When a CuHfSc(100) slab (space group P4/nmm, #129) (6.3 Å thick film) is calculated with N12, the electronic DOS in a window of about ±0.2 eV centered on the Fermi energy is 1.427 states/eV per atom. When a Nb<sub>5</sub>VW<sub>4</sub>(101) slab (space group P4/mmm, #123) (12.5 Å thick film) is calculated with vdW-DF3-opt1 (remark: doubtful: it includes the strain energy of another functional's geometry), the E<sub>surf</sub> is 3.44 J m⁻². When tellurium-site polonium in AuCuSe<sub>3</sub>Te (space group P2<sub>1</sub>/m, #11) (on 1 of 8 sublattice sites) is calculated with DFT (PBEsol), the substitution energy E<sub>sub</sub> is 0.27 eV. We ran hybrid DFT (HSE06) on a neutral Sn vacancy (site 3 of 3) in Sn3Ge4 (space group P-1) (28-atom cell, Ge-rich) (remark: doubtful: it includes the strain energy of another functional's geometry) and found that its energy of formation is 2.63 eV. We ran hybrid DFT (HSE06) on an InIrNb(10-10) slab (space group P-62m, #189) (20.0 Å thick film) and found that its computed bandgap is 0.00 eV. When a neutral yttrium-on-aluminum antisite in Al<sub>3</sub>PtSi<sub>2</sub>Y<sub>3</sub> (space group P-62m, #189) (27-atom host supercell) is calculated with hybrid DFT (HSE06), the electronic DOS in a window of about ±0.4 eV centered on the Fermi energy is 0.318 states/eV per atom. When a (11-20)-oriented slab of CuPt<sub>2</sub>Sc<sub>4</sub>Zn (thickness ≈ 9 Å, indexed as {110} in the underlying cubic cell, Fe substituted for the outermost Cu) is calculated with HSE12s, the computed bandgap is 0.00 eV. When the neutral titanium vacancy (next to 4 Cu and 4 Ru) in Cu<sub>2</sub>RuTi<sub>3</sub> (space group P4/mmm, #123) (24-atom host supercell) is calculated with N12, the electronic DOS in a window of about ±0.4 eV centered on the Fermi energy is 1.043 states/eV per atom, the spin polarisation in the vicinity of the Fermi level is -0.19 % and the largest single-site spin moment (m<sub>max</sub>) is 0.613 μB. We ran DFT (r2SCAN) on Sr4PbS5 (space group I4/mmm) and found that its CBM effective mass is 0.24 mₑ. When oxygen-site nitrogen (site 1 of 4) in K<sub>2</sub>O<sub>2</sub>Pb (space group P-1, #2) (on 1 of 16 sublattice sites) is calculated with DD-r2SCANH, the computed largest energy gap near the Fermi level is 3.612 eV, the computed energy gap between occupied and unoccupied states is 3.612 eV, the total magnetic moment per cell is 1 μB and the largest single-site spin moment (m<sub>max</sub>) is 0.814 μB. We ran HSE12 on Cu2HgSnSeS3 (space group Cm) and found that its computed bandgap is 0.97 eV. We ran hybrid DFT (HSE06) on a (100) film of HfZrCoAs (about 10 Å thick (on the ordered crystal's own axes), with P for the outermost As) and found that its computed bandgap is 0.00 eV. We ran DFT (r2SCAN) on Ca<sub>2</sub>CuPt<sub>4</sub>Si<sub>3</sub> (space group P-4m2, #115) and found that its electronic DOS in a window of about ±0.4 eV centered on the Fermi energy is 0.490 states/eV per atom. We ran vdW-DF-cx on a (100) film of HfPd2Cu (about 8 Å thick ({110} on the underlying tetragonal axes), with Au for the outermost Cu) and found that its workfunction is 4.56 eV. We ran BLYP on a CaNRh(110) slab (space group P4/mmm, #123) (10.1 Å thick film) (remark: doubtful: it includes the strain energy of another functional's geometry) and found that its E<sub>surf</sub> is 0.60 J m⁻². We ran SOGGA11-X on the neutral selenium vacancy (site 2 of 4) in Pb<sub>6</sub>Se<sub>4</sub>SnTe<sub>3</sub> (space group Cm, #8) (42-atom host supercell) and found that its computed energy gap between occupied and unoccupied states is 1.598 eV. We ran DFT (r2SCAN) on Al<sub>3</sub>Au<sub>4</sub> (space group I4/mmm, #139) and found that its length of lattice vector a is 3.471 Å and its c-axis length is 19.12 Å. We ran DFT (PBEsol) on iodine-site selenium in IO<sub>6</sub>RbSr<sub>2</sub> (space group R-3, #148) (on 1 of 4 sublattice sites) and found that its substitution energy E<sub>sub</sub> is 1.00 eV. We ran PET-OMat-S (machine-learned potential) on palladium-site copper (11-fold site) in Ca<sub>2</sub>GaPd<sub>6</sub> (space group C2/m, #12) (on 1 of 24 sublattice sites) and found that its substitution energy E<sub>sub</sub> is 0.43 eV. When bismuth-site cadmium in tetradymite-type Bi<sub>2</sub>SeTe<sub>2</sub> (on 1 of 14 sublattice sites) is calculated with r2SCAN+D3(BJ), the substitution energy E<sub>sub</sub> is 0.43 eV. When a CaF<sub>6</sub>Mn(010) slab (space group C2/m, #12) (14.3 Å thick film) is calculated with hybrid DFT (HSE06), the ⟨d<sub>NN</sub>⟩ is 1.849 Å, the film thickness measured between the outermost atomic centers is 14.05 Å and the shortest interatomic distance is 1.728 Å. We ran LDA+U on LuO<sub>8</sub>ScV<sub>2</sub> (space group I-4, #82) (remark: doubtful: it includes the strain energy of another functional's geometry) and found that its ScVO<sub>4</sub>–LuVO<sub>4</sub> mixing energy (I41/a endmembers as reference) is 6.241 meV per atom. When chromium-site manganese in CCrHfN (space group Cm, #8) (on 1 of 8 sublattice sites) is calculated with DFT (r2SCAN), the length of lattice vector a is 5.446 Å, the unit-cell parameter b is 3.154 Å, the c-axis length is 5.294 Å, the avg. dopant–NN distance (6 neighbors) is 2.169 Å and the relative change in volume per atom is 0.041 %. When an Ir<sub>2</sub>MgRhY<sub>3</sub>Zn<sub>2</sub>(010) slab (space group Amm2, #38) (12.3 Å thick film) is calculated with hybrid DFT (HSE06), the computed bandgap is 0.00 eV.